yttrium cobalt boride (YCo2B6) in Immm
functional: r²SCAN
heat of formation: -0.45 eV/atom

zirconium iron antimonide (Zr6FeSb) in P42/mnm
functional: r²SCAN
heat of formation: -0.19 eV/atom